First-principles data

C<sub>2</sub>H<sub>4</sub>/RuSi(110) (CsCl-type, Ru/Si-terminated) | rev-vdW-DF2 (remark: this method missed its lab check) | adsorption energy E<sub>ads</sub> (negative = bound): -0.98 eV | reaction energy of formation from gaseous CH<sub>4</sub> and gaseous H<sub>2</sub>: 1.38 eV
model Ru native oxide: disordered RuO<sub>2</sub> overlayer on Ru(0001), 3.8 OH per nm², reaction Ru(tmm)(CO)3 → C7H5O3Ru* + H* (by C-H scission; Ru(tmm)(CO)3 = tricarbonyl(trimethylenemethane)ruthenium), 1.57 nm² cell | optB88-vdW//r²SCAN+rVV10 (remark: not checked against measurements; its electronic state is in doubt; one patch of a glass that a learned potential made) | ΔE, separated reactants → adsorbed products: -0.07 eV
amorphous In-Ga-Zn oxide (In:Ga:Zn = 2:2:1), Ga atom (bonded to 6 O; to 5 O without the defect; 3.65 Å from the defect) at interstitial H (charge -1; as H on metal; nearest metals Ga at 1.8 Å, In at 2.0 Å, In at 2.7 Å, In at 3.0 Å and Ga at 3.0 Å) | HSE06 on r²SCAN geometries (remark: such values missed their lab check; a learned potential made the glass; usually not the lowest form at this charge) | ⁷¹Ga quadrupole coupling constant (C_Q): -18.4 MHz
amorphous porous organosilicate (SiCOH) with a 2:3 molar ratio of methyl groups to silicon (Si<sub>27</sub>C<sub>18</sub>O<sub>45</sub>H<sub>54</sub> structural model), one HF molecule, at one cell's bottleneck, centred 2.25 Å from the nearest atom of the undisturbed glass, closest contact F to H 2.40 Å | rev-vdW-DF2 on r²SCAN+rVV10 geometries (remark: not checked against measurements; the glass is a bond-switching model; the top is approximate, as no saddle converged) | permeation barrier (highest point on the lowest-barrier path through the glass, relative to the free gas): -0.23 eV | diffusion energy barrier ΔE<sub>diff</sub> (top of the easiest pathway through the glass, with the lowest-energy site as zero): 0.25 eV
GaN (wurtzite), (0001) film at -2% biaxial strain | r²SCAN+rVV10 | mean Ga charge state from Bader partitioning, positive for electron loss: 1.68 e | mean N charge state from Bader partitioning, positive for electron loss: -1.68 e
cubic AlSb in F-43m, glide on (111) with slip vector 1/6[11-2], in the glide set, with 10×10²⁰ free holes per cm³ | PBEsol on r²SCAN geometries (remark: not checked against measurements) | unstable SFE with out-of-plane relaxation only: 824 mJ/m² | γ-surface energy at the full slip vector, atoms relaxed only perpendicular to the slip plane: 17.0 mJ/m²
amorphous HfO2 with 6.7 OH per nm², reaction O-[C3H9Si]* + MoCl5 → O-MoCl4* + [C3H9Si]Cl at a full inhibitor layer of (dimethylamino)trimethylsilane (bound by SiMe3(NMe2) + H* → SiC3H9* + C2H7N; 2.5 per nm²), 1.19 nm² cell, gas at 10 Pa | transition-state theory on optB88-vdW//r²SCAN+rVV10 (remark: not checked against measurements; an unconfirmed saddle; one patch of a glass that a learned potential made; other bonds change too; with estimated vibrations) | log10 k<sub>fwd</sub> (k<sub>fwd</sub> in s⁻¹, adsorbed reactant) at 400 °C: -0.6
monoclinic ordered Hf<sub>0.5</sub>Zr<sub>0.5</sub>O<sub>2</sub> in Pc, hafnium–oxygen divacancy, polar orthorhombic phase, Hf and Zr in alternate (001) planes, charge -3, spin 1/2, on the O site with 2 Hf and 1 Zr at a mean 2.11 Å, about C1 symmetry, nucleus: Zr with 7 O at 2.04 to 2.28 Å, 3.55 Å from the atom with the most spin | DFT-HSE06 (remark: hardly checked against measurements for such a metal; the orbital term is left out, and may be large; the isotropic part lacks core polarization) | ⁹¹Zr dipolar hyperfine term T (A∥ = a<sub>iso</sub> + 2T): 0.73 MHz
a-HfO<sub>2</sub>/a-InGaZnO<sub>4</sub> stack, O atom (bonded to 3 In at 2.08 to 2.29 Å; 2.6 Å from the defect's centre; 4.2 Å into the amorphous InGaZnO4 from the interface) at an O vacancy (charge 0; 5.2 Å into the amorphous InGaZnO4 from the interface) in a stack | HSE06 ΔSCF (remark: atoms' shifts narrowly missed their lab check; one small model of the interface) | O 1s binding energy shift relative to the average inside the defect-free amorphous InGaZnO<sub>4</sub>: -0.73 eV
Al vacancy on the Al/Zr-terminated (001) surface of CrB-type ZrAl, ideal cut | RPBE (remark: not checked against measurements; this ideal face wouldn't be stable in equilibrium) | effective formation energy with chemical potentials set by the stoichiometric bulk crystal at 300 °C: 0.58 eV
SiMe4 adsorbed on bare β-Ga2O3(010), coverage 0.73 per nm², intact | RPBE-D3//r²SCAN+rVV10 (remark: not checked against measurements; the surface is metastable, as it has a lower form) | adsorption energy (negative if bound): -0.59 eV
the gas-phase dissociative electron attachment e⁻ + CS → C⁻ + S | r²SCAN-D4//ωB97X-D3(BJ) (remark: not checked against measurements) | thermodynamic threshold (T = 0 K): 5.74 eV
GaAs(100)-(2×2), ending in As dimers with one H each, etch step *AsH + HBr(g) → Br (on 2 Ga) + *AsH-H (HBr splitting its H-Br bond), 1.28 nm² cell | r²SCAN+rVV10 (remark: not checked against measurements) | adsorption energy before reaction (negative if bound): -0.37 eV | reaction energy relative to the separated reactants: -0.87 eV
cubic Ag in Fm-3m, Mo_Ag at the (111) intrinsic stacking fault | DFT-r2SCAN | Bader charge on Mo at the site closest to the fault plane: 0.64 e | nearest-neighbour distance of Mo at the site closest to the fault plane: 2.911 Å | net atomic charge of Mo from Bader analysis, far from the fault: 0.64 e | distance between Mo and its closest neighboring atom, far from the fault: 2.91 Å | relaxation volume at a bulk-like site far from the fault plane: 1.6 Å^3
amorphous InGaZnO4, O atom (bonded to 2 In, 1 Ga and 1 Zn at 1.84 to 2.30 Å), defect-free, quenched sample 2 | DFT-r2SCAN (remark: such values missed their lab check; a learned potential made the glass; the sign means little, as η is near 1) | ¹⁷O QCC (C_Q): -3.06 MHz | quadrupole asymmetry parameter η: 0.93
reaction Ru(dmbd)(CO)3* → Ru(CO)3* + dmbd* on Ru(0001) precovered with 1.3 dmbd per nm², 1.59 nm² cell, dmbd: 2,3-dimethylbutadiene | rev-vdW-DF2 (remark: this method missed its lab check on clean surfaces' barriers; a lower path may have been missed; only an estimate, as no saddle converged) | E<sub>TS</sub> − E(gas-phase reactant): -2.37 eV